Formula; Space group; System; Functional; Remark; Result
InGaAl2N4; C2/m, #12; (010) surface, film 7.5 angstroms in thickness; HISS; -; calculated band gap 1.02 eV
YbCuSb; P63/mmc; neutral Cu vacancy, 24-atom cell; HSE06; doubtful; mean density of states in a window of roughly ±0.4 eV centred on EF 0.285 states/eV per atom
C15 TiCo2; Fd-3m, #227; Nb-for-Ti substitution, 1-in-8 replacement; LDA; -; mean density of states in a window of roughly ±0.4 eV centred on EF 1.424 states/eV per atom
BaNiGe2; R-3m, #166; (11-20) surface, film 14.2 angstroms in thickness; r2SCAN; -; "average nearest-neighbor distance ⟨dNN⟩ 2.648 Å; z_max − z_min of the slab's atomic positions 12.97 Å; shortest interatomic distance 2.361 Å"